First-principles data

In5AgO8 (space group F-43m, no. 216), calculated at 600 K by r²SCAN => cubic anharmonic force as a percentage of the harmonic force at classical thermal displacements 27, 100 × τ_4ph⁻¹/τ_total⁻¹ for heat-carrying modes 16, coherences' conductivity κC as a percentage of total lattice thermal conductivity 34
MnCa2As2 (space group Cmc2_1, no. 36), calculated at 300 K by r²SCAN => cubic anharmonic force as a percentage of the harmonic force at classical thermal displacements 19, 100 × τ_4ph⁻¹/τ_total⁻¹ for heat-carrying modes 5, coherences' conductivity κC as a percentage of total lattice thermal conductivity 4